FeB-type TiSi in Pnma, Ge substituting for Si, 1 in 16 / DFT (PBEsol) / ΔE_sub: 0.40 eV
Ta2CN in Pmma, O substituting for N, 1 in 8 / RPBE (remark: doubtful: it includes the strain energy of another functional's geometry) / ΔE_sub: -1.25 eV
TlBi2 in P6/mmm, No. 191, point defect Ag_{Tl}, substitution level 1/12 / SevenNet-l3i5 (machine-learned potential) / ΔE_sub: 0.55 eV
W2S3Se in C2/m, No. 12, point defect Fe_{W} (next to 4 S and 2 Se), substitution level 1/8 / r2SCAN+rVV10 (remark: doubtful: it includes the strain energy of another functional's geometry) / ΔE_sub: 2.79 eV
Sr2NCl in R-3m, No. 166, point defect C_{N}, substitution level 1/7 / DFT (PBE) / ΔE_sub: 3.59 eV
In2SeS in R3m, No. 160, point defect Te_{Se}, substitution level 1/7 / DFT (LDA) (remark: doubtful: it includes the strain energy of another functional's geometry) / ΔE_sub: 0.52 eV
CoZn3O4 in Pm, Mg substituting for Zn (site 3 of 3), 1 in 12 / DFT (PBEsol) / ΔE_sub: -2.38 eV
TiO2 in C2, Cl substituting for O (site 3 of 5), 1 in 16 / SevenNet-l3i5 (machine-learned potential) / ΔE_sub: 2.04 eV